Computed values

According to r2SCAN, Ta5Nb6Au (Immm) has a field gradient Vzz (Au) of -2.51 ×10²¹ V/m², a field gradient's asymmetry (Au) of 0.94, a quadrupole coupling size (Au) of 33.2 MHz and a highest NQR line (Au) of 18.9 MHz. At the r²SCAN+rVV10 level, C10H8HgI2N2S2 (C2/c) shows a field gradient's asymmetry (N) of 0.19, a field gradient Vzz (Hg) of -26.9 ×10²¹ V/m² and a field gradient's asymmetry (Hg) of 0.11. According to r2SCAN, Hf2Mn3Ni (R-3m) has a Curie temperature of 522 K, a mean field temperature of 650 K, a Curie Weiss temperature of 650 K, a magnon bandwidth of 221 meV, a spin wave stiffness of 406 meV Å² and an exchange stiffness of 14 pJ/m. According to r2SCAN, Hf4AuC2As (P-6m2) has a field gradient Vzz (Au) of -39.5 ×10²¹ V/m², a field gradient's asymmetry (Au) of 0.00, a quadrupole coupling size (Au) of 522 MHz, a highest NQR line (Au) of 261 MHz and a field gradient Vzz (C) of 0.01 ×10²¹ V/m². According to r²SCAN shifted to the HSE06 gap, LaMnN3 (Cmcm) has a direct absorption at 589 nm of 47 per μm. According to r²SCAN with HSE06 band edges, a rubidium self-interstitial in RbDyO2 (R-3m) (in the growth that favours it most) (remark: further charges may be stable) has a formation energy with Fermi level at valence band top (charge +1) of 1.00 eV. According to r²SCAN+SOC, FeCoIr2 (I-4m2) has a magnetic anisotropy constant of -6.74 MJ/m³ and a magnetic anisotropy energy of -1.1 meV per magnetic atom. According to r2SCAN, Ti5CuGa3 (P63/mcm) has a Neel temperature of 109 K, a mean field temperature of 171 K and a magnon bandwidth of 152 meV. According to r²SCAN with HSE06 band edges, copper on the magnesium site in α-MgSO4 (in the growth that favours it most) has a formation energy with Fermi level in mid gap of 0.30 eV. According to r²SCAN+SOC, SrFeZnGa2 (P4/mmm) has a magnetic anisotropy constant of 0.031 MJ/m³ and a magnetic anisotropy energy of 0.020 meV per magnetic atom. At the r2SCAN level, Ba5Ru2O10 (P63/mmc) shows a Curie Weiss temperature of -175 K. According to r²SCAN+rVV10, CsTa4S8 (R-3m) has a daylight through a 10 nm film of 71 %.